Calculated properties

At the RPBE level, P substituting for Al at the (112)[1-10] symmetric tilt grain boundary in θ-CuAl₂ (areal solute density 1.21 atoms/nm²) (remark: not checked against measurements; may include another fault beside the boundary; a lower structure may exist) shows an E_seg (best site, relative to the matching site in bulk CuAl₂, negative if bound) of -0.25 eV.